Li5HS2 in P63/mmc was studied in PBE, where its volume equals 14.5 Å³/atom.
intermetallic Ta4Pt5Sn5 in I-4 was studied in PBE, where its net moment equals 0.00 μB/atom.
Within PBE, CsTaWO6 in Imma is found to have a volume of 16.0 Å³/atom.
cubic inverse perovskite Ca3GeO (no spin) was studied in r²SCAN, where its density equals 3.33 g/cm³ and its cohesive energy equals 4.34 eV/atom.
Ti2MnSi6 (titanium manganese silicide) in C222 was studied in r²SCAN, where its density equals 4.43 g/cm³, its energy above competing phases equals 67 meV/atom, its cohesive energy equals 4.88 eV/atom and its states at Fermi level equals 0.36 per eV per atom.
Within r²SCAN, CuBaB2O5 in C2 (remark: the magnetic order is undecided) is found to have a net moment of 0.11 μB/atom.
Within r²SCAN, LiCrSnO4 in Imma is found to have a density of 5.12 g/cm³, an energy above competing phases of 36 meV/atom and a cohesive energy of 4.96 eV/atom.
BiOF in P4mm was studied in PBE, where its energy of formation equals -1.72 eV/atom.
EuBeSiO4 in I-4 was studied in r²SCAN, where its largest atomic moment equals 6.77 μB, its magnetisation equals 0.94 T and its lead of parallel spins over the best other order equals 1 meV per magnetic atom.
Within r²SCAN, FePbO2F in Imma is found to have a density of 8.24 g/cm³, an energy above competing phases of 109 meV/atom and a cohesive energy of 4.57 eV/atom.
Sc3Mg2SbO9 in P3 was studied in r²SCAN, where its energy of formation equals -3.09 eV/atom.
Rb5Nb4VO15 (rubidium niobium vanadium oxide) in P1 was studied in r²SCAN+rVV10, where its shear modulus equals 28 GPa and its Young's modulus equals 73 GPa.
NaEuMo2O8 (sodium europium molybdenum oxide) in P-3m1 (U: 5, valence: 3) was studied in r²SCAN+U, with Eu³⁺ and U = 5 eV, where its position of the highest filled 4f level by r2SCAN+U equals -2.9 eV and its position of the lowest empty 4f level by r2SCAN+U equals 2.6 eV.
VZnP2O7 in P21/c was studied in r²SCAN+U, where its volume equals 11.2 Å³/atom.
Within r²SCAN, TlAuTe2 in P4/mbm is found to have a density of 8.26 g/cm³, an energy above competing phases of -13 meV/atom and a cohesive energy of 2.72 eV/atom.
RbCr3S5 (rubidium chromium sulfide) in C2/m was studied in r²SCAN, where its volume equals 19.6 Å³/atom.
intermetallic YbNi4Au in F-43m was studied in r²SCAN, where its density equals 12.28 g/cm³, its energy above competing phases equals 67 meV/atom, its cohesive energy equals 4.26 eV/atom and its states at Fermi level equals 1.56 per eV per atom.
Within r²SCAN+rVV10, K2Nb3Cl9 (potassium niobium chloride) in C2/m is found to have a theoretical band gap of 1.17 eV.
Within PBE, RbAgTe (rubidium silver telluride) in P4/nmm is found to have a theoretical least direct gap of 0.76 eV.
Within r²SCAN, FePdF5 in Pnna is found to have a net moment of 0.00 μB/atom.
Within r²SCAN, Na4SrSI4 in P42/m is found to have a volume of 32.3 Å³/atom.
Within r²SCAN, NaMn3O6 (sodium manganese oxide) in Cmmm is found to have a largest atomic moment of 2.99 μB, a magnetisation of 0.00 T and a lead of parallel spins over the best other order of -3 meV per magnetic atom.
NaTaO3 (sodium tantalum oxide) in Im-3 was studied in r²SCAN, where its bulk modulus equals 147 GPa.
SrCu2CdC4N4 in Pm was studied in r²SCAN, where its theoretical band gap equals 0.00 eV.
Pd6PtZn2Tl in Cmmm was studied in r²SCAN, where its volume equals 15.3 Å³/atom.
Within r²SCAN, Na3Au3Sb2 (sodium gold antimonide) in R-3m is found to have a volume of 25.1 Å³/atom.
Within r²SCAN, intermetallic GdMnFe in Imma is found to have a net moment of 0.72 μB/atom.
intermetallic HfTaIr in P4/nmm was studied in PBE, where its energy of formation equals -0.43 eV/atom.
AlVO4 in I-4 was studied in r²SCAN, where its net moment equals 0.00 μB/atom.
Within r²SCAN, LaFeGe3 (lanthanum iron germanide) in I4mm is found to have a shear modulus of 51.6 GPa and a Young's modulus of 129 GPa.
Ba3SrTa2O9 (barium strontium tantalum oxide) in P321 was studied in r²SCAN, where its density equals 6.79 g/cm³, its energy above competing phases equals 75 meV/atom and its cohesive energy equals 6.49 eV/atom.
KAgI2 (potassium silver iodide) in Pna21 was studied in r²SCAN+rVV10, where its energy of formation equals -0.94 eV/atom.